triclinic C12H12Cl4N2O2U [#2]; r2SCAN+rVV10; mean Bader charge (N): -1.35 e; mean Bader charge (H): 0.19 e; mean Bader charge (U): 2.88 e; mean Bader charge (C): 0.17 e; mean Bader charge (O): -0.93 e; mean Bader charge (Cl): -0.68 e
KNbOI4 [C2]; r2SCAN+rVV10; mean Bader charge (K): 0.82 e; mean Bader charge (Nb): 2.19 e; mean Bader charge (O): -1.04 e; mean Bader charge (I): -0.49 e
Ca(SCN)2·2H2O [Pnma]; r2SCAN+rVV10; mean Bader charge (Ca): 1.65 e; mean Bader charge (C): 0.58 e; mean Bader charge (O): -1.26 e; mean Bader charge (N): -1.44 e; mean Bader charge (H): 0.61 e; mean Bader charge (S): 0.08 e
Sr5Sn4 [C2/m]; DFT (r2SCAN); mean Bader charge (Sr): 1.31 e; mean Bader charge (Sn): -1.63 e
hexagonal SrIr3Ge2 (strontium iridium germanide) [#191]; DFT (r2SCAN); mean Bader charge (Sr): 1.44 e; mean Bader charge (Ir): -0.75 e; mean Bader charge (Ge): 0.41 e
triclinic Pd4Cu2Zn intermetallic [#1]; DFT (r2SCAN); mean Bader charge (Pd): -0.22 e; mean Bader charge (Cu): 0.18 e; mean Bader charge (Zn): 0.51 e
tetragonal Y5PSe4 [#139]; DFT (r2SCAN); mean Bader charge (Y): 1.72 e; mean Bader charge (P): -2.10 e; mean Bader charge (Se): -1.62 e
tetragonal Zr5InGa2 intermetallic [#140]; DFT (r2SCAN); mean Bader charge (Zr): 1.04 e; mean Bader charge (In): -1.90 e; mean Bader charge (Ga): -1.64 e
CaIn15Sn4 [P4/mmm]; DFT (r2SCAN); mean Bader charge (Ca): 1.32 e; mean Bader charge (In): -0.04 e; mean Bader charge (Sn): -0.17 e
tetragonal lutetium tantalate [#88]; DFT (r2SCAN); mean Bader charge (Lu): 2.28 e; mean Bader charge (Ta): 2.94 e; mean Bader charge (O): -1.31 e
BaPd9Ge2 [I41/amd]; DFT (r2SCAN); mean Bader charge (Ba): 1.33 e; mean Bader charge (Pd): -0.25 e; mean Bader charge (Ge): 0.45 e
orthorhombic CuAuGa intermetallic [#40]; DFT (r2SCAN); mean Bader charge (Cu): 0.17 e; mean Bader charge (Au): -0.66 e; mean Bader charge (Ga): 0.50 e